Calculated properties

r2SCAN gives Al2 Ca2 Ga2 Ge1 Sn1 (Cmm2) (2/2 SL) an E$_f$ of -0.2 eV/atom.

OFR2 predicts that Zr2InAl (Cmmm) has a volume per atom of 20 Å3/atom.

optB88-vdW gives Mn2 Ta4 V1 W1 (P4/mmm) (2/2 SL) a near-Fermi-level density of states (DOS, window half-width ≈ 0.4 eV) of 0.759 states/eV per atom.

LDA gives Au1 Pd1 Ti1 (Cmme) (2/2 SL) a near-Fermi-level density of states (DOS, window half-width ≈ 0.4 eV) of 0.540 states/eV per atom.